Calculated properties

compound & symmetry & functional & remark & E$_f$ [eV per atom] \\
\hline
ScNbO4 & C2/c & rSCAN & doubtful: it includes the strain energy of another functional's geometry & -3.4 \\